crystal	case	theory	remark	result
LaCl3(NH3) → LaCl2(NH3) + Cl (gas phase)	-	r2SCAN-D4//ωB97X-D3(BJ)	not checked against measurements	bond dissociation energy at 0 K 5.49 eV
amorphous Al2O3 with 7.2 OH/nm²	reaction C4H12NSi* + H2 → C4H13NSi + H* at a full inhibitor layer of bis(dimethylamino)dimethylsilane (bound by SiMe2(NMe2)2 + H* → SiC4H12N* + C2H7N; 1.8 per nm²), A = 1.11 nm² per cell	rev-vdW-DF2//r2SCAN+rVV10	r2SCAN+rVV10 missed its lab check on layers' densities and losses; one patch of a glass that a learned potential made; the slab has a lower form	energy barrier with respect to the adsorbed state 2.51 eV; ΔE_TS (vs. separated reactants) 2.44 eV; reaction energy with the products still adsorbed, referenced to the separated reactants 1.39 eV; reaction energy including product desorption, relative to the separated reactants 2.07 eV; ΔE_r for non-interacting reactants going to non-interacting products, with the surface annealed 1.89 eV; desorption energy E_des of the gas-phase product 0.67 eV